compound  space group  case  theory  remark  result
amorphous InGaO_x (In/Ga = 1/1)  -  O atom (bonded to 2 In and 1 Ga; 3.13 Å from the defect) at an O vacancy holding one H (charge -1; as H on metal; the missing O was bonded to 2 In and 2 Ga; nearest metals Ga at 2.3 Å, In at 2.3 Å, Ga at 2.5 Å, In at 2.7 Å and Ga at 2.8 Å)  r2SCAN meta-GGA  not checked against measurements; a learned potential made the glass; it may ionize in a larger cell; metals trap two of the electrons, and in HSE06 such forms are almost never as stable as charge +1; without the cell's charged background, about 0.2 eV higher per unit of positive charge; with the core hole its sign may differ  initial-state O 1s core-level binding energy shift relative to the O average in the defect-free film -0.14 eV; O 1s binding energy shift without final-state effects, relative to the same atom in the absence of the defect -0.07 eV
MoC  P6̄m2, No. 187  Ag diffusion by exchange with a vacancy, on the Mo sublattice, in a pair with one Mo vacancy  optB86b-vdW on r2SCAN geometries  not checked against measurements  vacancy–solute binding energy, positive for attraction 0.93 eV
reaction Ru(dmbd)(CO)3* → Ru(CH3C(CH)C(CH2)CH3)(CO)3* + H* on Ru(10-15) precovered with 5.9 O per nm²  -  1.69 nm² cell, dmbd: 2,3-dimethylbutadiene  harmonic transition-state theory on RPBE//rev-vdW-DF2  the search may have missed a lower arrangement of the layer; may be too fast, as any rise to the separated fragments isn't counted  lg(k_fwd/s⁻¹) at 200 °C -0.3; lg(k_fwd/s⁻¹) at 300 °C 2.1; lg(k_fwd/s⁻¹) at 400 °C 3.8; log10 of the reactive sticking probability at 300 °C, assuming no blocking by the layer -17.4
product complex of the gas-phase protolysis Rh(EtCp)(CO)2 + CH3CH2OH → Rh(CH3CH2O)(CO)2 + EtCpH  -  singlet; EtCpH: 1-ethylcyclopentadiene  ωB97X-D3(BJ)  -  r_Rh–C (bond cleaved in the reaction) 2.33 angstrom; Mayer bond order (MBO) of the Rh–C bond cleaved during the reaction 0.67; r_H–O (bond cleaved in the reaction) 2.41 angstrom; Mayer bond order (MBO) of the H–O bond cleaved during the reaction 0.00; d(Rh–O) for the bond formed by the reaction 1.96 angstrom; Mayer bond order of the Rh–O bond formed in the reaction 0.56
H diffusion along the Σ5 (210)[001] symmetric tilt grain boundary in fcc Au  -  -  RPBE  the same calculation in r2SCAN missed its lab check  relative energy of substitutional H, referenced to the most stable H state there 0.11 eV; relative stability of the H interstitial (energy above the lowest-energy H state there) 0.00 eV
amorphous InGaO_x (In/Ga = 1/5)  -  Ga atom (bonded to 6 O; 3.51 Å from the defect) at interstitial H (charge -1; as a hydroxyl; nearest metals Ga at 2.5 Å, Ga at 2.5 Å, Ga at 2.6 Å, Ga at 2.6 Å and Ga at 3.0 Å)  r2SCAN meta-GGA  such values missed their lab check; a learned potential made the glass; metals trap two of the electrons, and in HSE06 such forms are almost never as stable as charge +1  ⁷¹Ga quadrupole coupling constant (C_Q) -28.3 MHz; electric field gradient asymmetry parameter 0.07
ZrO₂(1̄11) (monoclinic, hydroxylated, bridging OH at 4.5 nm⁻²)  -  surface Zr atom (bonded to 6 O, and to Cl of the adsorbate; 1.5 Å below the adsorbate-free surface's top heavy atom; one of 2 alike) beside intact adsorbed MoOCl4, θ = 0.75 nm⁻²  PBEsol ΔSCF on r2SCAN+rVV10 geometries  its lab check passed, but had no case like this; a bond of the surface opens; less sure for a transition metal in a compound  EB(Zr 3d5/2) − EB(substrate Zr 3d5/2) 0.07 eV
bixbyite In₂O₃  -  N(O)-Ga(In) associate, charge 0, spin 1/2, on the In site with 6 O at a mean 2.19 Å, about C1 symmetry, nucleus: In with 5 O at 2.15 to 2.23 Å and 1 N at 2.18 Å, 2.18 Å from the atom with the most spin  PBEsol on HSE06 geometries  -  Voronoi spin population of the atom -0.006 electrons
the gas-phase abstraction Ga(C2H5)3 + Cl → Ga(CH3CH)(C2H5)2 + HCl  -  -  transition-state theory with Eckart tunneling on PW6B95-D3(BJ)//ωB97X-D3(BJ)  in ωB97M-V at 300 °C it's limited by collisions, so only an upper bound; overstated, as the saddle lies below the reactants; the pair may be trapped as a complex  log₁₀ of the rate coefficient in cm³ molecule⁻¹ s⁻¹ at 100 °C in the high-pressure limit -9.4; log₁₀ of the rate coefficient in cm³ molecule⁻¹ s⁻¹ at 200 °C in the high-pressure limit -9.3; log₁₀ of the rate coefficient in cm³ molecule⁻¹ s⁻¹ at 300 °C in the high-pressure limit -9.3; log₁₀ of the rate coefficient in cm³ molecule⁻¹ s⁻¹ at 400 °C in the high-pressure limit -9.3
the reactant complex of the gas-phase ligand exchange HfH3F + AlH3 → HfH4 + AlH2F  -  singlet  ωB97X-D3(BJ)  -  r_Hf–F (bond cleaved in the reaction) 1.90 angstrom; Mayer bond order (MBO) of the Hf–F bond cleaved during the reaction 1.03; r_Al–H (bond cleaved in the reaction) 1.67 angstrom; Mayer bond order (MBO) of the Al–H bond cleaved during the reaction 0.60; d(Hf–H) for the bond formed by the reaction 2.10 angstrom; Mayer bond order of the Hf–H bond formed in the reaction 0.35
subsurface interstitial O under the Si-terminated Mo3Si(110) surface  -  the most weakly bound atom of an adsorbed layer of 10.3 O atoms/nm² (7 per cell), with the others left on the surface, most stable site up to 2.15 Å deep  rev-vdW-DF2  this method missed its lab check on pure metals; metastable, as a structure with another adatom moved lies over 1 eV lower  energy with respect to surface-adsorbed O 2.01 eV
α-GeSe  Pnma  Ir on Ge's site  DD-RSH-CAM  this charge state isn't settled  r_min(Ir–Se), charge state q = +1 2.49 angstrom; off-centre displacement of the Ir atom at charge +1 1.02 angstrom; r_min(Ir–Se), charge state q = 0 2.49 angstrom; off-centre displacement of the Ir atom at charge 0 1.01 angstrom; r_min(Ir–Ge), charge state q = -1 2.46 angstrom; off-centre displacement of the Ir atom at charge -1 1.07 angstrom